{"formula": "Hg2SeS", "sg": "P1", "xc": "LDA", "remark": "doubtful: it includes the strain energy of another functional's geometry", "ΔE_mix vs. P3221 HgSe and P3221 HgS [meV atom⁻¹]": 6.653}